Task: estimate the r²SCAN+U result for NiLaPoO6 (C2, no. 5).
Answer: first-neighbor distance r(Ni–O) 1.88 Å, first-neighbor distance r(Po–O) 2.01 Å and first-neighbor distance r(La–O) 2.44 Å

Q: What does r2SCAN give for Sn4RhNi (P4/mmm, no. 123)?
A: The first-neighbor distance r(Ni–Sn) is 2.70 Å and the first-neighbor distance r(Rh–Sn) is 2.74 Å.